Simulation summary

| Crystal | Symmetry | Case | Method | Remark | Result |
|---|---|---|---|---|---|
| KV4O8 | I4/m, tetragonal | (110) surface, terminated by a half-occupied layer of K, with O beneath | DFT-r2SCAN | - | surface energy γ 0.69 J m-2 |
| Ba2SrWO6 | C2/m, monoclinic | lanthanum at the barium position | r2SCAN with HSE06 band edges | further charges may be stable | unpaired-electron count n_unp at a net charge of +1 0.00; unpaired-electron count n_unp at a net charge of 0 1 |